Compound & Symmetry & Theory & Result \\
\hline
TiGaO3 & R-3 & r2SCAN & lowest Γ-point phonon frequency excluding acoustic modes (imaginary reported as negative) -551.8 1/cm \\
RuSi2 & I4/mcm & HSEsol & computed VBM–CBM gap 0.00 eV \\